When Sn2AsTe (R3m) is calculated with PBEsol, the ΔHf is -0.13 eV/atom.
When Ca2AgAuAs2 (P-6m2) is calculated with LDA (remark: doubtful: it includes the strain energy of another functional's geometry), the ΔHf is -0.86 eV/atom.
We ran PBEsol on V4Rh (C2/m) and found that its ΔHf is -0.23 eV/atom.
When Ba2Ru7O18 (P-1) is calculated with HSE06 (remark: doubtful: it includes the strain energy of another functional's geometry), the ΔHf is -1.19 eV/atom.
We ran LDA on InAu2SbBi2 (R3m) (remark: doubtful: it includes the strain energy of another functional's geometry) and found that its ΔHf is -0.06 eV/atom.
We ran SCAN on CdSnPAs (I212121) (remark: doubtful: it includes the strain energy of another functional's geometry) and found that its ΔHf is -0.13 eV/atom.
When SrPb3O4 (Pm-3m) is calculated with WC, the ΔHf is -1.54 eV/atom.
We ran r²SCAN+rVV10 on Ca4HfPtO8 (P2/m) (remark: doubtful: it includes the strain energy of another functional's geometry) and found that its ΔHf is -2.97 eV/atom.
We ran PBEsol on Mn3Zn2Ga2 (C2/m) and found that its ΔHf is 0.03 eV/atom.
When ScV2Ga4 (I4/mmm) is calculated with HSE06 (remark: doubtful: it includes the strain energy of another functional's geometry), the ΔHf is -0.50 eV/atom.
We ran MACE-MPA-0 (machine-learned potential) on a sheet of MnNiSTe (R3m) (1 layer) (remark: doubtful: it includes the strain energy of another functional's geometry) and found that its ΔHf is -0.37 eV/atom.
When In2AlAs2Sb (Cm) is calculated with SG4, the ΔHf is -0.12 eV/atom.